| compound | space group | case | theory | result |
|---|---|---|---|---|
| HfNb2Ru6Ta3 | P4mm, #99 | - | SevenNet-l3i5 (machine-learned potential) | frequency of the lowest Γ-point optical mode (negative values denote imaginary frequencies) -47.91 1/cm |
| Ag4LiSc5 | P4/mmm, #123 | - | HSEsol | electronic density of states near the Fermi level (within about 0.2 eV) 0.645 states/eV per atom |
| MnCu5As | P4/mmm | at 5 GPa | r2SCAN | electronic density of states near the Fermi level (within about 0.2 eV) 0.432 states/eV per atom; spin polarization ratio near the Fermi energy -17.64 %; maximum local spin moment 4.023 μ_B |
| AgO6Ra2Re | Fm-3m, #225 | - | HSE06 | formation enthalpy -1.90 eV/atom |
| CdGa2MgPd4 | P4/mmm, #123 | - | PBEsol | frequency of the lowest Γ-point optical mode (negative values denote imaginary frequencies) 76.04 1/cm |
| Br6CdSn | R-3, #148 | - | mBEEF | harmonic average of the effective mass of holes over crystal directions 0.974 m₀; median energy of optical transitions 6.443 eV |
| Co3Mo2Si | P6_3/mmc, #194 | - | PET-OMat-S (machine-learned potential) | elastic stiffness c44 119.7 GPa; VRH Poisson's ratio 0.257; aggregate compressional wave velocity VP 6.720 km s⁻¹; transverse elastic wave velocity in the polycrystal 3.842 km s⁻¹; θD from elastic constants 554.4 K |
| Cd6Ni | R-3, #148 | - | r2SCAN | compression modulus 73 GPa |